DFT results

DFT (LDA) gives a (100) thin film of CuPd₂Fe (about 8 Å thick ({110} on the underlying tetragonal axes)) a DOS within ~0.2 eV of E_F of 0.849 states/eV per atom, a DOS spin polarization near E_F of -63.55 % and a maximum local spin moment of 3.234 μ_B. DFT-r2SCAN gives the (110) surface of Pd3Se4 (space group C2/m) (10.9 Å film) a DOS within ~0.2 eV of E_F of 0.434 states/eV per atom. DFT-PBEsol gives the (112̄0) surface plane of AlGaTi₄N₂ (space group #187) (5.9 Å film) a DOS within ~0.2 eV of E_F of 0.683 states/eV per atom. DFT-PBEsol predicts that ZrYGe (space group #129) has a DOS within ~0.2 eV of E_F of 0.871 states/eV per atom, a G_H of 44.68 GPa, a Hill Young's modulus E_H of 114.8 GPa, a C11 of 129.2 GPa, a C12 of 79.93 GPa and a C13 of 49.43 GPa. DFT-PBEsol predicts that a (101̄0) thin film of VTl₂AgCl₆ (about 12 Å thick (on the ordered crystal's own axes), with F for the outermost Cl) has a DOS within ~0.2 eV of E_F of 0.540 states/eV per atom, a DOS spin polarization near E_F of 100 % and a maximum local spin moment of 1.478 μ_B. rMS-RPBEl gives the (111) surface of Cu3Sn (space group Pm-3m) (8.8 Å film) a DOS within ~0.2 eV of E_F of 0.433 states/eV per atom. DFT-HSE06 gives Sr2Ni3 (space group Immm) a DOS within ~0.2 eV of E_F of 0.451 states/eV per atom. DFT-PBEsol predicts that the (112̄0) surface plane of AgPdMgSr (space group #160) (11.5 Å film) has a DOS within ~0.2 eV of E_F of 0.449 states/eV per atom. r2SCAN+rVV10 predicts that the (110) surface of Rh8Co (space group I4/mmm) (11.3 Å film) (remark: not the ground state) has a DOS within ~0.2 eV of E_F of 1.418 states/eV per atom, a DOS spin polarization near E_F of 0.56 % and a maximum local spin moment of 2.289 μ_B. DFT-PBEsol predicts that AlMn₃V₂ (space group #123) has a DOS within ~0.2 eV of E_F of 0.832 states/eV per atom, a DOS spin polarization near E_F of -73.64 %, a G_H of 102.9 GPa, a Hill Young's modulus E_H of 266.0 GPa, a C11 of 385.8 GPa and a C12 of 118.5 GPa. DFT-HSE06 gives the (110) surface plane of AgPd₄O₈ (space group #12) (15.6 Å film) a DOS within ~0.2 eV of E_F of 0.293 states/eV per atom. DFT-PBEsol gives the (0001) surface plane of Cu₃YMg₃ (space group #176) (6.5 Å film) (remark: doubtful) a DOS within ~0.2 eV of E_F of 0.475 states/eV per atom. DFT-HSE06 gives the (100) surface plane of Al₉TaTi₂ (space group #12) (13.7 Å film) a DOS within ~0.2 eV of E_F of 0.399 states/eV per atom. DFT (LDA) gives Al₈Si (space group #139) (remark: doubtful) a DOS within ~0.2 eV of E_F of 0.419 states/eV per atom. DFT-r2SCAN gives BiSnAuPd (space group #156) a DOS within ~0.2 eV of E_F of 0.400 states/eV per atom and a ⟨v_F⟩ of 9.471 10⁵ m/s. r2SCAN+rVV10 gives the (110) surface plane of Al₂Ni₂PtRu (space group #99) (9.9 Å film) a DOS within ~0.2 eV of E_F of 0.818 states/eV per atom. DFT-r2SCAN gives AlPdSr₂ (space group #160) a DOS within ~0.2 eV of E_F of 0.811 states/eV per atom and a ⟨v_F⟩ of 4.100 10⁵ m/s. r2SCAN+SOC gives the (112̄0) surface plane of Al₂Ta₄CN (space group #164) (7.5 Å film) a DOS within ~0.2 eV of E_F of 0.538 states/eV per atom. AM05 gives a (110) film of ScAuAg (about 7 Å thick, with Cd for the outermost Ag) a DOS within ~0.2 eV of E_F of 0.509 states/eV per atom. HLE17 gives Hf2FeCu (space group P4/mmm) a DOS within ~0.2 eV of E_F of 0.879 states/eV per atom, a ⟨v_F⟩ of 3.495 10⁵ m/s, a DOS spin polarization near E_F of -13.23 % and a maximum local spin moment of 1.812 μ_B. DFT-PBEsol predicts that the (11-20) surface of Mn4AuC2As (space group P-6m2) (7.4 Å film) has a DOS within ~0.2 eV of E_F of 0.591 states/eV per atom, a DOS spin polarization near E_F of -28.82 % and a maximum local spin moment of 2.609 μ_B. DFT-PBEsol gives the (112̄0) surface plane of Mo₄C₃ (space group #160) (6.0 Å film) a DOS within ~0.2 eV of E_F of 0.627 states/eV per atom. DFT-PBEsol predicts that the (110) surface plane of Ir₄Ru (space group #87) (8.5 Å film) has a DOS within ~0.2 eV of E_F of 1.246 states/eV per atom. r2SCAN+SOC gives the (100) surface plane of Cu₂AuSiS₄ (space group #121) (13.4 Å film) a DOS within ~0.2 eV of E_F of 0.598 states/eV per atom. HSEsol predicts that the (100) surface plane of AuPtW (space group #129) (5.5 Å film) has a DOS within ~0.2 eV of E_F of 0.448 states/eV per atom. DFT-PBEsol gives CaFe2SiP (space group I4mm) a DOS within ~0.2 eV of E_F of 0.809 states/eV per atom, a G_H of 88.91 GPa, a Hill Young's modulus E_H of 214.3 GPa, a C11 of 261.9 GPa, a C12 of 79.49 GPa and a C13 of 69.18 GPa. DFT-PBEsol gives the (110) surface plane of GaCoRhMn (space group #216) (4.1 Å film) a DOS within ~0.2 eV of E_F of 1.051 states/eV per atom, a DOS spin polarization near E_F of -14.04 % and a maximum local spin moment of 3.351 μ_B. BEEF-vdW gives the (100) surface plane of SnMg₇ (space group #139) (11.2 Å film) (remark: doubtful) a DOS within ~0.2 eV of E_F of 0.483 states/eV per atom. HSE12s gives the (110) surface plane of Pd₄TaMg₃ (space group #123) (4.1 Å film) (remark: doubtful) a DOS within ~0.2 eV of E_F of 0.561 states/eV per atom. rMS-RPBEl gives the (112̄0) surface plane of PtIrMg₄Si₂ (space group #187) (10.5 Å film) a DOS within ~0.2 eV of E_F of 0.283 states/eV per atom. PBEsol+SOC gives InAu₂Ho (space group #225) a DOS within ~0.2 eV of E_F of 1.188 states/eV per atom, a maximum local spin moment of 3.441 μ_B and a magnitude of the largest atomic orbital magnetic moment of 3.645 μ_B. DFT-r2SCAN gives the (010) surface plane of IrV₉ (space group #12) (4.2 Å film) a DOS within ~0.2 eV of E_F of 1.589 states/eV per atom.